formula  symmetry  case  method  remark  atomic volume [Å3/atom]
FeCo3Pd3  Imm2  at 4 GPa  r2SCAN meta-GGA  doubtful: it relaxed to a cell whose proportions differ from the given one's by over 8%  12.8
monoclinic AlAs2Ga5Sb4  No. 5  -  DFT (PBEsol)  -  26.6